crystal; symmetry; functional; bulk modulus B [GPa]
TaVMoP3; Cm, no. 8; PET-MAD-S 1.6 (machine-learned potential); 185
LaYTl2Te4; P2/m; PBEsol; 34
Sr2CuZn; R3m; rVV10; 23
Hf2Pd; I4/mmm, no. 139; PET-OMAD-S (machine-learned potential); 134
ordered Zn0.25Hg0.75S0.25Se0.5Te0.25; Pmm2, no. 25; Stillinger-Weber (force field); 59
SnHfSi2O7; C2, no. 5; PBEsol; 123
Pd2AuZn6; P-62m, no. 189; PBEsol; 130
ordered AlAs0.4Sb0.6; I-4m2, no. 119; PBEsol; 60
NaAg2BiBr4Cl2; P1; PET-OMat-S (machine-learned potential); 13
Sc2WN4; Fddd, no. 70; PET-MAD-S 1.6+D3(BJ) (machine-learned potential); 151
Co2PtNiAlSi; I212121; PBEsol; 179
Ca2IrPt3; R-3m; HSE06; 155
YTi3Al8; R3m; PBEsol; 106
HfNb3P4; Pm-3m, no. 221; PBEsol; 175
ordered In0.8Al0.2P0.8Sb0.2; Imm2, no. 44; PET-OMAD-S (machine-learned potential); 62
Li2CdI4; C2/m, no. 12; PET-OMat-S (machine-learned potential); 12
Ti2Au3; C2/m; PBEsol; 164
Ga3Al2N2P3; R3m, no. 160; SevenNet-l3i5 (machine-learned potential); 86
TiTaAl6; C2/m; PET-OMAD-S (machine-learned potential); 112
La2Sc3P4As; Imm2, no. 44; SevenNet-l3i5 (machine-learned potential); 81
LaInAl2N4; I-4, no. 82; r2SCAN; 138
Ca6HfSe5S3; Fmm2, no. 42; MACE-MPA-0 (machine-learned potential); 46
Na2PbS2; P-3m1, no. 164; PET-MAD-S 1.6 (machine-learned potential); 40
AgCuZn2; P4/mmm, no. 123; PBEsol; 125